With r2SCAN, we obtain for B on Si's site next to Mg on Si's site in alpha-quartz SiO2 (P3221) (in its lowest form at each charge) (remark: not checked against measurements) a transition level above valence band (0/-1) of 2.35 eV, a pressure coefficient of the transition level's height above the valence band (0/-1) of 105 meV/GPa and a pressure coefficient of the transition level's depth below the conduction band (0/-1) of -12 meV/GPa.

With r2SCAN, we obtain for vacancy-mediated migration of manganese in molybdenum monocarbide (P-6m2) (on the Mo sublattice, in a pair with one Mo vacancy) (remark: this method missed its lab check) an activation energy of diffusion at a fixed vacancy concentration of 2.66 eV.

With PBEsol ΔSCF on r2SCAN+rVV10 geometries, we obtain for an N atom (in C6H17HfN3; bonded to 2 C and Hf, and to Hf of the surface; N-C 1.38 to 1.47 Å, N-Hf 2.25 Å, N-surface Hf 2.39 Å) of the adsorbed product of the step O-Hf(NMe2)3* + O → O-Hf(NMe2)2(NMeCH2)* + OH (earlier: Hf(NMe2)4 binds at O-H and loses NMe2 as HNMe2) on hydroxylated monoclinic HfO2(-111), with 2.3 terminal OH and 2.3 bridging OH per nm² (coverage 0.76 per nm²) (remark: not checked against measurements; the product may have lower forms) a core-level N 1s binding-energy shift (relative to N bonded to 2 C and Hf in gaseous Hf(NMe2)4) of 0.64 eV.

With HSE06, we obtain for the complex formed by vanadium substituting for silicon and phosphorus substituting for silicon in 4H-silicon carbide (4H polytype, charge 0, spin 1, on the quasi-cubic site of Si and the quasi-cubic site of Si, about C1 symmetry, nucleus: Si with 4 C at 1.84 to 1.90 Å, 3.09 Å from the atom with the most spin, mean of 2 alike) (remark: the isotropic part lacks core polarization) a principal ²⁹Si hyperfine value (smallest in size) of -15.3 MHz, a principal ²⁹Si hyperfine value (middle in size) of -15.6 MHz and a principal ²⁹Si hyperfine value (largest in size) of -18.3 MHz.